First-principles data

Within LDA, Sr<sub>3</sub>Ni<sub>2</sub>O<sub>5</sub> [Cmmm] is found to have a calculated VBM–CBM gap of 0.00 eV.